RbInTe (space group Pnma)
functional: DFT (r2SCAN)
density: 4.43 g/cc
energy relative to competing phases: 92 meV/atom
cohesive energy: 2.56 eV atom⁻¹

Ni2P2O7 (space group C2/m)
functional: r²SCAN+U
density: 4.18 g/cc
energy relative to competing phases: 10 meV/atom
observed: density 4.1698 g/cm³ (β, single crystal, 853 K, X-ray density, high-temperature Weissenberg X-ray)

Ca5Re2N6 (space group #15)
functional: DFT (r2SCAN)
density: 5.37 g/cc
energy relative to competing phases: 118 meV/atom
cohesive energy: 5.06 eV atom⁻¹

In3Te2 (space group #166)
functional: r²SCAN+rVV10
density: 6.57 g/cc
energy relative to competing phases: 15 meV/atom
cohesive energy: 2.91 eV atom⁻¹
D(E_F): 0.34 per eV per atom

K2Cu(SeO4)2·6H2O (space group P21/c)
functional: r²SCAN+U+rVV10
density: 2.68 g/cc
energy relative to competing phases: -3 meV/atom

La2TcN3 (space group #71)
functional: DFT (r2SCAN)
density: 7.42 g/cc
energy relative to competing phases: 17 meV/atom
cohesive energy: 5.94 eV atom⁻¹
D(E_F): 0.19 per eV per atom

Cu2GeSe2S (space group #36)
functional: DFT (r2SCAN)
density: 5.29 g/cc
energy relative to competing phases: 34 meV/atom
cohesive energy: 3.59 eV atom⁻¹

ThRhAl (space group P-62m)
functional: DFT (r2SCAN)
density: 9.76 g/cc
energy relative to competing phases: -63 meV/atom
cohesive energy: 5.94 eV atom⁻¹
D(E_F): 0.55 per eV per atom

Gd3InO6 (space group R-3)
functional: DFT (r2SCAN)
density: 7.53 g/cc
energy relative to competing phases: 8 meV/atom
cohesive energy: 6.39 eV atom⁻¹

Li2SbS3 (space group P-1)
functional: DFT (r2SCAN)
density: 2.93 g/cc
energy relative to competing phases: 55 meV/atom
cohesive energy: 3.30 eV atom⁻¹

Zr4Ir (space group #87)
functional: DFT (r2SCAN)
density: 8.88 g/cc
energy relative to competing phases: 59 meV/atom
cohesive energy: 6.38 eV atom⁻¹
D(E_F): 1.03 per eV per atom

CrN2 (space group #194)
functional: DFT (r2SCAN)
density: 5.69 g/cc
energy relative to competing phases: 240 meV/atom
cohesive energy: 4.69 eV atom⁻¹

Ti2C (space group R-3m)
functional: DFT (r2SCAN)
density: 4.52 g/cc
energy relative to competing phases: 20 meV/atom
cohesive energy: 6.39 eV atom⁻¹
D(E_F): 0.67 per eV per atom

CaCuO2 (space group #65)
functional: r²SCAN+U
density: 4.79 g/cc
energy relative to competing phases: 54 meV/atom

Ba5OS4 (space group I4)
functional: DFT (r2SCAN)
density: 4.45 g/cc
energy relative to competing phases: 60 meV/atom
cohesive energy: 4.92 eV atom⁻¹

CuAlMo2O8 (space group C2/c)
functional: DFT (r2SCAN)
density: 5.52 g/cc
energy relative to competing phases: 11 meV/atom
cohesive energy: 5.59 eV atom⁻¹